Simulation summary

r2SCAN meta-GGA predicts that disilver dimolybdate [#2] has a heat of formation of -1.60 eV per atom. r2SCAN meta-GGA gives KCuHfS3 [#63] a heat of formation of -1.48 eV per atom. r2SCAN meta-GGA predicts that BeAlSiO4(OH) [#14] has a heat of formation of -2.79 eV per atom. Measurements on it find a formation enthalpy of -2533 kJ/mol (euclase, 298 K). r2SCAN meta-GGA gives Ba2SrSi6O12N2 [#147] a heat of formation of -2.93 eV per atom. r2SCAN meta-GGA predicts that silicon(IV) oxide [#217] has a heat of formation of -3.01 eV per atom. As measured, SiO2 (alpha, P3121) has a formation enthalpy of -910.94 kJ/mol (298 K). r2SCAN meta-GGA gives Ga2Ge2O7 [#12] a heat of formation of -1.86 eV per atom. r2SCAN meta-GGA predicts that Ba2Ta2O7 [#63] has a heat of formation of -3.29 eV per atom. r2SCAN meta-GGA predicts that BaAgF4 [#140] has a heat of formation of -2.77 eV per atom.